First-principles data

According to HSE, Pt₅Mn intermetallic (P4/mmm, no. 123) (remark: not the ground state) has an electronic density of states near the Fermi level (within about 0.2 eV) of 0.552 states/eV per atom, a spin polarization near EF of 38.30 %, a G_VRH of 66.23 GPa, a Hill-averaged Young's modulus of 181.2 GPa, an elastic modulus C11 of 332.1 GPa and an elastic modulus C12 of 137.4 GPa.
At the PBEsol+SOC level, Pt₃S₂Se₂Te₂ (P3m1, no. 156) shows an electronic density of states near the Fermi level (within about 0.2 eV) of 0.383 states/eV per atom.